Simulation summary

compound; case; functional; remark; q_Bader of the reacting O atom at the transition state [e]; q_Bader of the reacting H atom at the transition state [e]; q_Bader of the reacting Ru atom at the transition state [e]; q_Bader of the reacting C atom at the transition state [e]
amorphous SiO₂ surface bearing 4.1 OH groups per nm²; "reaction O-H* + Ru(tmm)(CO)3 → O-Ru(CO)3(tmm·H)* (Ru(tmm)(CO)3 = tricarbonyl(trimethylenemethane)ruthenium) at a full inhibitor layer of octylphosphonic acid (bound by OctPO3H2 + OH* → PC8H18O3* + H2O; 4.1 per nm²), less one molecule per cell,, 1.45 nm² of surface per supercell"; r2SCAN+rVV10; "an unconfirmed saddle; one patch of a glass that a learned potential made; the reference layer relaxed to a lower form; the slab has a lower form"; -1.50; 0.37; 0.96; -0.27